MgHg3Zn2S6 (Cm), neutral Hg-on-Zn antisite (site 2 of 2), 36-atom cell, from the pure elements; r²SCAN; energy of formation 1.49 eV
MnCr₃Co₄Ge₄ (C2/m, no. 12); PBEsol; DOS within ~0.4 eV of EF 0.952 states/eV per atom; spin polarisation near the Fermi level 15.51 %; maximum site-projected spin moment 2.517 Bohr magnetons; MnCoGe–CrCoGe mixing energy (P63/mmc endmembers as reference) -1.019 meV/atom